First-principles data

formula; system; functional; remark; result
Ti on Si's site near the interface of HfO2/SiO2 on Si0.75Ge0.25(001) strained to Si; 3.2 Å into the Si0.75Ge0.25 from interface 1, the upper (001) face of Si0.75Ge0.25 against SiO2; HSE06 hybrid DFT; one site in one model; transition level above valence band of Si0.75Ge0.25 (0/-1) 0.48 eV
interstitial O near the SiO₂/Si₀.₇₅Ge₀.₂₅(001) interface, with Si₀.₇₅Ge₀.₂₅ strained to match Si; Si₀.₇₅Ge₀.₂₅ side of interface 1, 1.8 Å in, coordinated by 2 Si when charged 0 and by 2 Si when charged -2; TASK; "one site in one model; one charge is only metastable; the defect moves or rebonds away from this site; its depth differs with its charge; the same calculation in HSE06 missed its lab check"; transition level above valence band of Si0.75Ge0.25 (0/-2) 2.26 eV